First-principles data

## LiPb<sub>2</sub>NbO<sub>5</sub> (No. 99)
r²SCAN results
net spin moment: 0.0 μ_B/atom

## CeNb<sub>4</sub>Ru<sub>5</sub> (No. 83)
PBE results
net spin moment: 0.0 μ_B/atom

## ZrMnNi2 (Fm-3m)
r²SCAN results
largest local moment: 3.99 μB
magnetization: 1.02 T
abs(P(E<sub>F</sub>)): 9 %
min(E<sub>non</sub>-FM) − E<sub>FM</sub>: 11 meV per magnetic atom

## GaCrV<sub>2</sub>O<sub>6</sub> (No. 146)
r2SCAN+U results
volume per atom: 10 Å3/atom

## ThFe<sub>2</sub>P<sub>2</sub> (No. 139)
PBE results
theoretical density: 8.82 g cm⁻³
cohesion energy: 5.62 eV per atom
DOS(E<sub>F</sub>): 0.45 per eV per atom

## CrICl<sub>2</sub> (No. 12)
r2SCAN+U results
E<sub>f</sub>: -1.1 eV per atom
experiment: CrICl2 (phase not stated): formation enthalpy = -100 kcal/mol (298 K)

## Mg2Pd4AlSb (P4/mmm)
r²SCAN results
E<sub>f</sub>: -0.7 eV per atom

## Mn<sub>3</sub>WO<sub>6</sub> (No. 148)
PBEsol+DMFT at 600 K results
share of the density of states projected onto magnetic ions at the poorer edge of that gap: 2 %

## TaW<sub>2</sub>BP<sub>2</sub> (No. 38)
PBE results
theoretical density: 12.67 g cm⁻³
energy above the lowest-energy combination of other phases: 52 meV atom⁻¹
cohesion energy: 6.89 eV per atom
DOS(E<sub>F</sub>): 0.36 per eV per atom

## YNiPdIn (No. 216)
r²SCAN results
net spin moment: 0.0 μ_B/atom

## CuFe4CrO8 (C2/m)
r2SCAN+U results
volume per atom: 11 Å3/atom

## Pb2CoTeO6 (R-3)
PBEsol+DMFT at 600 K results
DMFT magnetic-ion character of the band-edge states (lesser of the two edge values, 0 if there is no gap or a broad band defines it): 23 %
average long-lived magnetic moment of the Co atoms from DMFT: 2.8 μB

## ErS<sub>2</sub> (No. 129)
r²SCAN results
remark: 4f moments left out
net spin moment: 0.0 μ_B/atom

## CaFe<sub>2</sub>O<sub>4</sub> (No. 82)
PBE results
E<sub>f</sub>: -1.8 eV per atom
experiment: CaFe2O4 (Pnma): formation enthalpy = -1476.5 kJ/mol (298 K)

## cotunnite-type SnCl<sub>2</sub>
optB86b-vdW results
theoretical density: 4.06 g cm⁻³
energy above the lowest-energy combination of other phases: -295 meV atom⁻¹
experiment: density = 3.95 g/cm³ (orthorhombic, 298 K)

## LiScO<sub>2</sub> (No. 141)
HSE06 results
volume per atom: 10 Å3/atom

## triclinic Mg<sub>2</sub>B<sub>2</sub>O<sub>5</sub>
PET-MAD corrected by r2SCAN, by classical dynamics at 300 K results
linear expansion coefficient α at room temperature from MD with a DFT-corrected force field: 11.9 ppm/K

## ScBeSi<sub>2</sub> (No. 129)
PBE results
E<sub>f</sub>: -0.4 eV per atom

## calcite-type AlBO<sub>3</sub> (No. 167)
DD-RSH-CAM results
calculated VBM–CBM gap: 10.3 eV

## KFeSe2 (Pna21)
r²SCAN results
volume per atom: 29 Å3/atom

## Ti6CuZn2 (I4/mmm)
r²SCAN results
frequency of the highest optical mode at q = 0 neglecting LO–TO splitting: 290 cm⁻¹

## ordered Cs<sub>0.5</sub>Na<sub>0.5</sub>Cl (No. 225)
HSE06 results
calculated VBM–CBM gap: 5.5 eV

## Ba<sub>2</sub>InO<sub>3</sub>Cl (No. 129)
r²SCAN results
net spin moment: 0.0 μ_B/atom

## Th<sub>2</sub>Co<sub>9</sub>Ni<sub>8</sub> (No. 166)
r²SCAN results
volume per atom: 13 Å3/atom